Formula; Space group; System; Method; Result
SnSTe; No. 216; fixed ReSTe cell; PBE; "average nearest-neighbor distance ⟨dNN⟩ 2.633 Å; average of the 3 shortest interatomic distances from the Sn site 2.547 Å"
ordered Mg₀.₅Zn₀.₅Te; No. 156; (0001) biaxial strain, ε = +1.2%; PBE+D3; theoretical Eg^dir 1.374 eV
ordered NaMnAs₀.₅Sb₀.₅; No. 99; +1.2% axial strain in the [110] direction; PBEsol; cell volume per atom 21.1 Å3/atom
LiCuMnF₆; No. 102; -; PBE+U; highest spin magnetic moment among all atomic sites 3.920 μB